Formula	Space group	System	Functional	Remark	Formation enthalpy [eV]
Ca2AgFeO3Se	P4/nmm, no. 129	neutral V_Ag center, Ag-rich growth conditions	DFT-r2SCAN	Another defect let the crystal relax to a form that is 8 meV per atom lower, so the crystal is unstable at 0 K, and these numbers are for the undistorted form	0.1